DFT results

Compound & Case & Functional & Remark & Segregation energy at the most stable site, relative to an interstitial site in bulk TiN (negative = favourable) [eV] \\
\hline
interstitial Cu at the Σ5 (210)[001] symmetric tilt grain boundary in rock-salt TiN & Γ = 1/0.80 atoms/nm² & PBEsol & not checked against measurements & -6.97 \\